DFT results

Ta3Mg in Pm-3n / DFT (PBEsol) / crystal density: 13.18 g/cm^3 / average nearest-neighbour interatomic distance: 2.691 Å / unit cell dimension a: 5.229 Å / avg. NN distance at the Mg site (12 neighbors): 2.923 Å
cubic Mo-Co-Ni-Sn compound Mo4Co3Ni5Sn4 in P-43m, #215 / DFT (PBE) / crystal density: 9.664 g/cm^3 / average nearest-neighbour interatomic distance: 2.594 Å / unit cell dimension a: 6.112 Å / avg. NN distance at the Mo site (14 neighbors): 2.824 Å
rock-salt PbSe in Fm-3m, #225, -0.8% biaxial strain parallel to (001) / DFT (PBE) / crystal density: 8.042 g/cm^3 / average nearest-neighbour interatomic distance: 3.081 Å / minimum first-shell coordination distance d_min of Se: 3.081 Å / maximum distance from Se to its first-shell neighbors: 3.112 Å / strain perpendicular to the (001) plane: 0.171 %; vs measured: unstrained PbSe (Fm-3m): density 8.1 g/cm³ (300 K)
orthorhombic Sb2BiClI2 in Pmc2_1, #26 / PBE+D3(BJ) / crystal density: 6.026 g/cm^3 / average nearest-neighbour interatomic distance: 2.962 Å / unit cell dimension a: 4.089 Å / b-axis length: 10.64 Å / unit-cell edge length c: 9.394 Å / avg. NN distance at the Bi site (3 neighbors): 2.987 Å